At the transition-state theory on HSE06-D3(BJ)//r²SCAN+rVV10 level, B2H6 adsorbed on amorphous Si3N4 with 4.3 NH2 and 4.3 NH per nm² (1.16 nm² cell) (remark: not checked against measurements; one patch of a glass that a learned potential made; the slab has a lower form) shows an Arrhenius activation energy of molecular desorption at 250 °C of 0.35 eV, a log10 of the rate coefficient for molecular desorption in s⁻¹ at 150 °C of 10.6, a log10 of the rate coefficient for molecular desorption in s⁻¹ at 250 °C of 11.4, a log10 of the rate coefficient for molecular desorption in s⁻¹ at 350 °C of 12.0 and a log10 of the rate coefficient for molecular desorption in s⁻¹ at 450 °C of 12.3.
According to r²SCAN, a complex of fluorine in an interstitial position and aluminum substituting for gallium in InGaZnO4 (#10) (with its cations ordered, in its lowest form at each charge) (remark: not checked against measurements) has a trace of the relaxation volume tensor for q = -1, EF at the VBM of 3.0 Å³, a relaxation volume for q = -1, EF at the CBM of -0.1 Å³, a formation energy shift per percent of tensile biaxial (001) strain, q = -1, at EF = EV of -201 meV/% and a strain derivative of the defect formation energy under uniaxial tension along [100], charge state -1, Fermi level at the VBM of -32 meV/%.
At the rev-vdW-DF2 level, the band of the wag of NH2 bonded to Al (mixed with the rock of NH2 bonded to Al; motion of the slab's own bonds; the highest in wavenumber of 3 such; one mode per cell) on AlN(0001), with NH2 on three in four of the top Al atoms and NH3 on the rest (1.0 nm² cell) (remark: the slab has an unscreened polarization field) shows a ν̃_harm of 746 1/cm.
According to ωB97M-V//ωB97X-D3(BJ), the gas-phase dissociative electron attachment e⁻ + ZnMeF → ZnMe + F⁻ (remark: not checked against measurements) has a thermodynamic threshold energy at 0 K of 2.19 eV.
At the HSE06 level, an As dangling bond (back-bonds to one As, one Ga and one In) near Al2O3 on In0.5Ga0.5As(001) with an As-terminated surface (1.4 Å into the In0.5Ga0.5As from interface 2, the lower As-terminated (001) face of In0.5Ga0.5As against Al2O3, total charge 0, reaction: among the atoms of As• + HCl, a step that breaks As-H and forms As-H) (remark: one path at one site in one model; a more direct path may be much lower; the dangling bond's spin starts on another atom; not checked against measurements) shows a TS energy referenced to the separated reactants, neutral dangling bond and gas-phase HCl of 0.82 eV.
At the r²SCAN+rVV10 on rev-vdW-DF2 geometries level, an ordered monolayer of the thiol C6H6S (R-SH → RS* + ½ H2, R = phenyl) on bare Pt(111) (3.75 molecules per nm², 1 per cell) (remark: not checked against measurements) shows a per-molecule reaction energy ΔEr (from the uncoated surface and gaseous reactant, ΔEr < 0 favorable) of -1.99 eV and a surface work function prior to functionalisation of 5.85 eV.
At the HSE06 ΔSCF on r²SCAN+rVV10 geometries level, a Cl atom (bonded to Hf; one of 4 alike) of intact adsorbed HfCl4 on OH/H-terminated Si(100)-(2×1) (one of each per dimer, all OH on the same side of the dimer row) (coverage 0.85 per nm²) (remark: not checked against measurements) shows a Cl 2p3/2 binding energy minus that of Cl bonded to Hf in gaseous HfCl4 of -3.18 eV.
At the RPBE//rev-vdW-DF2 level, surface-bound CH3CCH on PtSi (011) in the b < a < c axis setting, Si-terminated (remark: the same calculation in rev-vdW-DF2 missed its lab check) shows a binding energy to the surface (negative if bound) of -1.69 eV and a formation energy referenced to gas-phase CH4 and H2 of 3.28 eV.
At the HSE06 (relaxed in HSE06) level, substitutional F on the O site in amorphous In-Zn-O (In:Zn = 1:1) (mean over sites) (remark: a learned potential made the glass; not checked against measurements; the sites that gave a value needn't be typical) shows a ΔE_rxn of O vacancy filling (½F2 reference, charge 0 → +1, EF = EC, negative when favored) of -4.48 eV.
According to HSE06 on r²SCAN geometries, an O atom (of a hydroxyl; neighbours In at 2.27 Å (which has 6 O), In at 2.28 Å (6 O), In at 2.62 Å (6 O); H at 0.972 Å; 0.97 Å from the defect) at interstitial H (charge +1; as a hydroxyl; nearest metals In at 2.6 Å, In at 2.6 Å, In at 3.0 Å, Ga at 3.2 Å and In at 3.8 Å) in non-crystalline In–Ga–Zn oxide with [In]:[Ga]:[Zn] = 3:1:1 (remark: such values missed their lab check; a learned potential made the glass) has a nuclear quadrupole coupling constant C_Q of ¹⁷O of -6.19 MHz and a quadrupole asymmetry parameter η of 0.57.
At the PBEsol on rescaled r²SCAN geometries level, oxygen in an interstitial position in Pd2Si (#189) (most stable site, O taken from O2 gas) (remark: not checked against measurements) shows a solution energy E_sol excluding zero-point energy of -0.13 eV and a heat of solution with the ZPE correction calculated in r2SCAN of -0.12 eV.
According to LAK + Landauer transport, the Rh-Rh contact between fcc (111) faces with interfacial F at 7.1 at/nm² (listed from the bottom up, close-packed rows parallel, the two leads aligned) (remark: the same calculation in r2SCAN missed its lab check on sharp joins of pure metals; an idealized interface) has an areal resistance of 0.410 fΩ m², a mean electron reflectivity of 47.6 % and a ballistic Landauer conductance per unit area of 1.161 ×10¹⁵ S/m².
At the B2GP-PLYP-D3(BJ)//ωB97X-D3(BJ) level, the reaction Ni(OAc)2(g) + e⁻ → Ni(OAc)⁺(g) + OAc⁻(g) + e⁻ (remark: not checked against measurements; a ground state's spin is unsure) shows a thermodynamic threshold energy at 0 K of 8.97 eV.
At the r²SCAN level, substitutional N on the O site in amorphous Ga-Zn-O (Ga:Zn = 5:1) (at an O site originally bonded to Ga at 1.80 Å, Ga at 1.83 Å, Zn at 2.03 Å) (remark: a learned potential made the glass; not checked against measurements, and a related check on crystals missed; one site in one model) shows a (+/-) thermodynamic transition level above the valence band edge of 1.01 eV.
According to rev-vdW-DF2 on r²SCAN+rVV10 geometries, the reaction Si-H + HF → Si-F + H2 of one molecule with one Si-H bond in hydrogenated amorphous silicon carbonitride (SiCN:H) with 21% H (modelled as Si46N32C26H28) (at one 1.49 Å bond picked for a low transition state, with the attacked Si bonded to 1 H, 1 N and 2 C, and the leaving H to 1 Si) (remark: barely checked against measurements; the glass is a bond-switching model; other bonds change too; this glass's gap and easiest reactions may be those of defects; probably about 0.2 eV too low, to judge by coupled cluster on molecules; the highest of 2 saddles; a higher saddle may lie on the way) has a transition-state energy relative to the gas-phase molecule and pristine glass of 0.34 eV and an activation barrier ΔE‡ referenced to the molecule's most stable precursor state at the bond of 0.63 eV.
According to TASK, hexagonal MgB2 (remark: not checked against measurements) has a combined area of the spin-up and spin-down Fermi surfaces of 31.9 Å⁻², a vF (Fermi-surface average) of 10.1 ×10⁵ m/s and an electronic density of states at the Fermi energy, N(EF) of 0.201 states/(eV atom).
According to r²SCAN, an O atom (bonded to 4 In; 2.99 Å from the defect) at an O vacancy holding one H (charge -1; as H on metal; the missing O was bonded to 3 In; nearest metals In at 2.1 Å, In at 2.2 Å, In at 2.4 Å, Ga at 2.9 Å and In at 3.5 Å) in non-crystalline In–Ga–Zn oxide with [In]:[Ga]:[Zn] = 10:1:1 (remark: such values missed their lab check; a learned potential made the glass; it may ionize in a larger cell; metals trap two of the electrons, and in HSE06 such forms are almost never as stable as charge +1; includes a lasting rearrangement of the glass) has a nuclear quadrupole coupling constant C_Q of ¹⁷O of 1.19 MHz and a quadrupole asymmetry parameter η of 0.55.
According to RPBE, an N dangling bond (backed by two Si and one Ga) near the interface of Si3N4 on the polar faces of GaN (1.1 Å into the amorphous Si3N4 from interface 1, the Ga face, (0001), of GaN against Si3N4, total charge 0, reaction: N• + H2 → N-H + H) (remark: one path at one site in one model; the released atom ends up bonded, not free; the products have a lower arrangement; not checked against measurements) has an ETS − EFS of 1.04 eV and an energy of reaction (final minus initial state) of -0.83 eV.
According to r²SCAN ΔSCF, an O atom (neighbours Ga at 1.82 Å (which has 4 O), Ga at 1.91 Å (5 O), In at 2.15 Å (6 O)) in amorphous In-Ga oxide (In:Ga = 3:1) (defect-free, quenched sample 4) (remark: not checked against measurements; a learned potential made the glass) has a ΔBE(O 1s) relative to the O mean in the defect-free film of -0.30 eV.
At the r²SCAN+rVV10 level, tetragonal (P42/nmc) HfO2 with Zr on 25% of the cation sites, the dopants occupying adjacent cation planes in turn, normal to the b axis of the polar phase (stress-free, Hf24Zr8O64 cell) (remark: this method missed its lab check; functionals disagree widely) shows a one third of the trace of the static dielectric tensor at fixed strain of 69.3, a lowest principal clamped static permittivity ε^S of 17.3, an intermediate principal static dielectric constant (strain-clamped) of 92.9 and a maximum principal value of the clamped static dielectric tensor (constant strain) of 97.7.
According to rev-vdW-DF2, H2O adsorbed on the Al/Ir-terminated IrAl(110) surface has a shortest O–Al bond length between adsorbate and surface of 2.05 Å and an adsorbate O–H bond length of 0.98 Å.
According to a collision-limit estimate on PBE0-D3(BJ), the gas-phase reaction GaH2Br → GaH2 + Br (remark: not checked against measurements) has a log10(k∞,max/s⁻¹) at 200 °C of -26.1, a log10(k∞,max/s⁻¹) at 300 °C of -18.7 and a log10(k∞,max/s⁻¹) at 400 °C of -13.6.
According to HSE06-D3(BJ) on r²SCAN+rVV10 geometries, a parallel bilayer of boron phosphide on MoS2 in AbA Ab stacking (sites lettered from the bottom, anions in capitals, strained to a common lattice) (remark: not checked against measurements; sensitive to the layer spacing, which this method didn't relax) has an energy relative to AbA Bc stacking of 61.51 meV per unit cell.
At the ωB97M-V//ωB97X-D3(BJ) level, the gas-phase dissociation POF3⁻ → POF2 + F⁻ (remark: not checked against measurements) shows an E_diss at 0 K of 2.86 eV.
According to RPBE on rescaled r²SCAN geometries, a free-standing 1.9 nm thick (110) film of RuAl (Pm-3m) (9 atomic layers, with 7.9 H atoms/nm² adsorbed in an ordered layer on the top face, 300 K, current along [1-10]) (remark: not checked against measurements; a slightly lower magnetic state may exist) has a Sharvin conductance per unit width with EF shifted by -0.2 eV of 23.1 G₀/nm, a Sharvin conductance per unit width with EF shifted by -0.1 eV of 21.8 G₀/nm, a Sharvin conductance per unit width with EF shifted by +0.1 eV of 18.2 G₀/nm and a Sharvin conductance per unit width with EF shifted by +0.2 eV of 15.8 G₀/nm.
At the RPBE//r²SCAN+rVV10 level, the reaction NH3 → NH2* + H* (dissociative adsorption) on Ru(0001) with an ordered (2×2) adlayer of hcp-site O at θ = 1/4 (1.01 nm² cell) (remark: r2SCAN+rVV10 missed its lab check on barriers) shows an activation energy with respect to the adsorbed reactant of 1.55 eV, a transition-state energy relative to the separated reactants of 0.66 eV and an energy barrier of the reverse step of 0.22 eV.
At the r²SCAN on r²SCAN+rVV10 geometries level, the reaction P=O + HF → P(F)-OH of one molecule with one P=O bond in PSG with a 1:8 P:Si atomic ratio (modeled as Si32P4O74) (at one 1.46 Å bond picked as typical, with the attacked P bonded to 4 O, and the double bond's O to 1 P) (remark: the same calculation in r2SCAN+rVV10 missed its lab check on reaction energies; the glass is a bond-switching model) shows an E(product) − E(empty glass) − E(free molecule) of 0.04 eV.
At the scalar-relativistic CCSD(T) level, an isolated Ne⁰–In⁰ atom pair (lowest electronic state found, relative to the separate atoms) (remark: not checked against measurements) shows an interaction energy at a separation of 1.8 Å of 2.898 eV, an interaction energy at a separation of 2 Å of 1.421 eV, an interaction energy at a separation of 2.2 Å of 0.720 eV, an interaction energy at a separation of 2.4 Å of 0.367 eV, an interaction energy at a separation of 2.6 Å of 0.183 eV and an interaction energy at a separation of 2.8 Å of 0.087 eV.
According to HSE06, Sb on Al's site in α-Al2O3 (R-3c) (net spin 0 μB at charge 0 and 1 μB at charge -1) (remark: from an extrapolated curve; such values missed their lab check) has a Franck–Condon shift dFC in charge state -1, from the geometry of charge state 0 of 1.92 eV and a S (q = -1, from the q = 0 geometry) of 61.
At the LAK on r²SCAN geometries level, an In atom (bonded to 6 O; 3.83 Å from the defect) at interstitial H (charge -1; as H on metal; nearest metals In at 1.8 Å, Ga at 2.1 Å, In at 2.3 Å, Ga at 3.3 Å and In at 3.4 Å) in a-InGaO (In:Ga = 1:1) (remark: such values missed their lab check, which had only other elements; a learned potential made the glass; usually not the lowest form at this charge) shows a ¹¹⁵In C_Q of -261 MHz.
At the GGA-PBEsol level, S at the Σ9 (221)[1-10] symmetric tilt grain boundary in fcc Ag (one solute atom per 0.76 nm²) (remark: only its sign in r2SCAN was checked against measurements) shows a change in Griffith work of interfacial separation per solute atom (Rice-Wang, negative if embrittling), solute at the energetically preferred site on either fracture surface of -0.96 eV.
At the one-shot HSE06 on r²SCAN+rVV10 orbitals and geometries level, a free-standing HfO2 slab (parent phase: polar orthorhombic Pca21, orientation: (111), cation layers: 5) (polar axis c, with 3 NH3 taken up on each face per 45 Å² cell) (remark: not checked against measurements; sensitive to the arrangement of H) shows a shift in bulk-based ionization potential from the bare-slab value (averaged over both surfaces) of -2.78 eV.